Calculated properties

At the r2SCAN level, hydrogen at an interstitial site in Pt2Nd2Ca [R-3] (remark: 4f moments left out) shows a binding energy of a single interstitial H atom of 0.83 eV, a lattice volume expansion due to a single hydrogen interstitial of -4.6 Å3 and a net spin moment change of the simulation cell after inserting one hydrogen atom of 0.00 μ_B.
According to r2SCAN, RuErH5 [C2/m] has a crystal density of 6.96 g/cc and a formation energy with respect to competing phases of -27 meV/atom.
At the r2SCAN+U level, spinel Co2ZnO4 shows an average volume per atom of 9.4 Å³ per atom.
At the r2SCAN level, Ga2Zr [Cmmm] shows a total magnetic moment per atom of 0.00 μB per atom.
At the r2SCAN level, the (110) surface plane of Ir2GaO6 [P4_2/mnm] shows a surface energy γ of 1.59 J m-2.
According to r2SCAN, the (410) surface plane of Lu2BaO4 [Pnma] has a surface energy γ of 1.22 J m-2.
According to PBEsol, BiVO4 [P3221] has a formation energy per atom of -1.98 eV per atom.
According to r2SCAN, NbAlBa2O6 [P-3m1] has a bulk modulus B_0 of 155 GPa.
According to HSE06, La2MgO4 [Cmce] has a calculated direct gap E_g^dir of 4.85 eV, a crystal density of 6.34 g/cc and a formation energy with respect to competing phases of 58 meV/atom.
According to r2SCAN, the (11-21) surface plane of SrPtSb-type PtBaAs has a surface energy γ of 0.79 J m-2.
According to r2SCAN+U, CrVO4 [Imma] has an overpotential for the oxygen evolution reaction (OER) of 0.69 V, a Gibbs free energy change for converting adsorbed OH to adsorbed O of 0.96 eV and a Gibbs free energy of OH adsorption of 0.97 eV.
According to r2SCAN, TcGa14SiN16 [Cm] has a crystal density of 6.01 g/cc, a formation energy with respect to competing phases of 131 meV/atom and an E_coh per atom of 4.52 eV per atom.
According to HSE06, MgSe [P6_3/mmc] has a calculated direct gap E_g^dir of 2.90 eV and a calculated SOC-corrected band gap of 2.86 eV. Measurements on MgSe (zincblende, F-43m) find a band gap of 4.0 eV.
According to r2SCAN, Sc3Sr2Ge4 [Pnma] (remark: the magnetic order is undecided) has a total magnetic moment per atom of 0.00 μB per atom.
At the HSE06 level, Cu3AgO4 [P2/m] (remark: the magnetic order is undecided) shows a largest atomic magnetic moment of 0.70 μ_B and a saturation magnetisation μ_0M_s of 0.00 T.
According to r2SCAN, Ir2LaCa4ICl [I4/mcm] (face: (0 0 1)) has a contribution of {001} to the surface area of the equilibrium crystal shape (ECS) of 42 %.
At the PBEsol level, the (21-30) surface of Zr3V2Si3C [P63/mcm] shows a surface energy γ of 2.42 J m-2.
According to r2SCAN+rVV10, MgBe3Po2Te2 [P-4m2] has a modulus of rigidity of 27 GPa and an E-modulus of 69 GPa.
According to r2SCAN+U, the (10-11) surface plane of AlBe3CuO5 [R-3m] (remark: may be polar) has a surface energy γ of 1.61 J m-2.
According to HSE06, Ba3PON3 [P2_13] has a calculated energy band gap of 3.50 eV.
At the optB86b-vdW level, Y3O4HSe [C2] shows a crystal density of 5.16 g/cc and a formation energy with respect to competing phases of 22 meV/atom.
According to r2SCAN+rVV10, a neutral Bi vacancy in BiIn2S4 [Imma] has a change in net spin moment caused by a single vacancy of 0.00 μ_B.
According to HSE06, LaY2Ag3F12 [P3] has a calculated direct gap E_g^dir of 4.79 eV and a calculated SOC-corrected band gap of 4.60 eV.
According to HSE06, HfCl2 [P6_3/mmc] has a calculated direct gap E_g^dir of 2.26 eV.
According to HSE06, Y2Ni2O7 [Imma] has a calculated energy band gap of 1.63 eV.
According to r2SCAN+U+rVV10, Fe12O13 [P1] has a total magnetic moment per atom of 0.00 μB per atom.
According to r2SCAN+rVV10, Ir8As8Te3Se5 [P1] has a bulk modulus B_0 of 159 GPa.
At the r2SCAN level, OsSc2Ra [R-3m] shows an average volume per atom of 30.6 Å³ per atom.
According to r2SCAN, Pb2Ti3Zr3B [P-62m] has a modulus of rigidity of 73 GPa and an E-modulus of 180 GPa.
According to r2SCAN, the (10-10) surface plane of TiRb2Si3O9 [P6_3/m] has a surface energy γ of 0.92 J m-2.
At the r2SCAN level, the (211) surface plane of AlLiTe2 [I-42d] shows a surface energy γ of 0.48 J m-2.
According to r2SCAN, tetragonal InTe [I4/mcm] has a modulus of rigidity of 13 GPa and an E-modulus of 34 GPa.